First-principles data

compound, symmetry, system, method, remark, result
orthorhombic As2Sc2Se2Zr, "Pmmm, no. 47", biaxially strained by -1% in the (001) plane, PET-OMAD-S (machine-learned potential), -, ΔE vs. the undeformed cell 3.237 meV per atom; ⟨σ∥⟩ (tension positive) -2.428 GPa
Ta3AlC2, P63/mmc, -2% biaxial strain in the (0001) plane, PET-OMAD-S (machine-learned potential), -, ΔE vs. the undeformed cell 12.70 meV per atom; ⟨σ∥⟩ (tension positive) -8.344 GPa
trigonal In2SSe, "P-3m1, no. 164", "-4.5% biaxial strain in (0001), no Poisson relaxation", PBE+D3(BJ), -, ΔE vs. the undeformed cell 35.55 meV per atom; ⟨σ∥⟩ (tension positive) -4.949 GPa
rhombohedral barium titanium oxide, -, biaxially strained by -3% in the (0001) plane, PET-OMAD-S (machine-learned potential), -, ΔE vs. the undeformed cell 24.96 meV per atom; ⟨σ∥⟩ (tension positive) -11.15 GPa
fluorite cerium(IV) oxide, -, "+1.5% biaxial strain in (111), no Poisson relaxation", CHGNet 0.3.0+D3(BJ) (machine-learned potential), -, ΔE vs. the undeformed cell 7.329 meV per atom; ⟨σ∥⟩ (tension positive) 5.480 GPa
orthorhombic Mg2O5Zn3, "Imm2, no. 44", biaxially strained by +1% in the (001) plane, GGA-PBEsol, -, ΔE vs. the undeformed cell 0.640 meV per atom; ⟨σ∥⟩ (tension positive) 0.913 GPa
NiO (nickel monoxide), -, "atomically thin sheet, under an in-plane biaxial strain of +2%", PET-OMat-S (machine-learned potential), -, ΔE vs. the undeformed cell 13.46 meV per atom; mean in-plane stress (σxx + σyy)/2 (negative in compression) 2.728 N/m
TiN (titanium mononitride), -, +1% strain applied along the [111] axis, MEAM (force field), -, ΔE vs. the undeformed cell 1.149 meV per atom; tension-positive uniaxial stress 3.893 GPa
monoclinic AlGaNP, "Cm, no. 8", biaxially strained by -1.6% in the (001) plane, MACE-MPA-0 (machine-learned potential), -, ΔE vs. the undeformed cell 3.853 meV per atom; ⟨σ∥⟩ (tension positive) -2.530 GPa
HfZr3O8, P-4m2, +1.5% biaxial strain in the (001) plane, PET-OMat-S (machine-learned potential), -, ΔE vs. the undeformed cell 8.478 meV per atom; ⟨σ∥⟩ (tension positive) 7.673 GPa
trigonal Al3AsNP, "P3m1, no. 156", biaxially strained by -1% in the (0001) plane, GGA-PBEsol, -, ΔE vs. the undeformed cell 1.882 meV per atom; ⟨σ∥⟩ (tension positive) -1.592 GPa
monoclinic AlAs5Ga7P3, "Cm, no. 8", +1.5% strain applied along the [001] axis, GGA-PBE, -, ΔE vs. the undeformed cell 1.656 meV per atom; tension-positive uniaxial stress 1.669 GPa
rhombohedral AlAs4In6Sb3, "R3m, no. 160", biaxially strained by -1% in the (0001) plane, PET-OMat-S (machine-learned potential), -, ΔE vs. the undeformed cell 1.872 meV per atom; ⟨σ∥⟩ (tension positive) -0.962 GPa
rhombohedral Al4As3InP2, "R3m, no. 160", +1% strain applied along the [0001] axis, PET-OMAD-S (machine-learned potential), -, ΔE vs. the undeformed cell 0.852 meV per atom; tension-positive uniaxial stress 1.184 GPa
rhombohedral Ba2LaO6Sb, "R-3, no. 148", [1-100]–[11-20] shear strain: +2.25%, r2SCAN meta-GGA, -, ΔE vs. the undeformed cell 0.915 meV per atom; shear stress σs 0.897 GPa
NbZr2O6, P-3m1, "+3.6% biaxial strain in the (0001) plane, other dimensions held", r2SCAN meta-GGA, -, ΔE vs. the undeformed cell 44.94 meV per atom; ⟨σ∥⟩ (tension positive) 17.43 GPa
trigonal La2O2Se (lanthanum oxyselenide), "P-3m1, no. 164", "-3% biaxial strain in (0001), no Poisson relaxation", PET-OMat-S (machine-learned potential), -, ΔE vs. the undeformed cell 26.78 meV per atom; ⟨σ∥⟩ (tension positive) -7.426 GPa
calcite-type strontium carbonate, -, +3% strain applied along the [1-100] axis, GGA-PBEsol, -, ΔE vs. the undeformed cell 2.287 meV per atom; tension-positive uniaxial stress 1.837 GPa
high quartz (silicon dioxide), -, biaxially strained by +1% in the (0001) plane, non-SCC DFTB (tight binding), -, ΔE vs. the undeformed cell 1.118 meV per atom; ⟨σ∥⟩ (tension positive) 1.379 GPa
orthorhombic Cu5NiSn2, "Amm2, no. 38", biaxially strained by -2% in the (010) plane, DFT-LDA, doubtful, ΔE vs. the undeformed cell 5.893 meV per atom
monoclinic Ge2Si, "C2/m, no. 12", biaxially strained by +1% in the (001) plane, PET-MAD-S 1.6 (machine-learned potential), -, ΔE vs. the undeformed cell 1.792 meV per atom; ⟨σ∥⟩ (tension positive) 1.319 GPa
layered perovskite distrontium ruthenate, -, "-2.4% biaxial strain in (001), no Poisson relaxation", GGA-PBE, doubtful, ΔE vs. the undeformed cell 19.98 meV per atom
β-molybdenum digermanide, -, biaxially strained by +0.5% in the (001) plane, PET-OMat-S (machine-learned potential), -, ΔE vs. the undeformed cell 0.871 meV per atom; ⟨σ∥⟩ (tension positive) 1.811 GPa
monoclinic Ag2GeIn2S6, "Cc, no. 9", [010]–[001] shear strain: +1.12%, PET-OMat-S (machine-learned potential), -, ΔE vs. the undeformed cell 0.181 meV per atom; shear stress σs 0.206 GPa
tetragonal Al2As5Ga2In, "I-4m2, no. 119", "+3% biaxial strain in (001), no Poisson relaxation", PBE+D3(BJ), -, ΔE vs. the undeformed cell 18.59 meV per atom; ⟨σ∥⟩ (tension positive) 3.907 GPa
trigonal C6Si5Ti, "P3m1, no. 156", +1% axial strain along [11-20] at fixed cross-section, PET-OMat-S (machine-learned potential), -, ΔE vs. the undeformed cell 1.385 meV per atom; tension-positive uniaxial stress 4.015 GPa
hexagonal WN (tungsten mononitride), "P63mc, no. 186", biaxially strained by +4.5% in the (0001) plane, PET-OMAD-S (machine-learned potential), -, ΔE vs. the undeformed cell 40.32 meV per atom; ⟨σ∥⟩ (tension positive) 11.49 GPa
SnGe3Te4, C2/m, -1.6% uniaxial strain along [001], PET-MAD-S 1.6 (machine-learned potential), -, ΔE vs. the undeformed cell 1.141 meV per atom; tension-positive uniaxial stress -0.825 GPa
Ruddlesden-Popper barium orthostannate, "I4/mmm, no. 139", biaxially strained by -3% in the (110) plane, rigid-ion Morse (force field), -, ΔE vs. the undeformed cell 21.68 meV per atom; ⟨σ∥⟩ (tension positive) -7.484 GPa
W3Mo2, Fmmm, -2% biaxial strain in the (001) plane, GGA-PBEsol, doubtful, ΔE vs. the undeformed cell 21.70 meV per atom
Sn3SeTe2, P-3m1, -1.5% biaxial strain in the (0001) plane, GGA-PBEsol, -, ΔE vs. the undeformed cell 3.103 meV per atom; ⟨σ∥⟩ (tension positive) -1.136 GPa
tetragonal Ba2O6TiZr, "P4/mmm, no. 123", biaxially strained by -1% in the (100) plane, GGA-PBEsol, -, ΔE vs. the undeformed cell 3.129 meV per atom; ⟨σ∥⟩ (tension positive) -3.612 GPa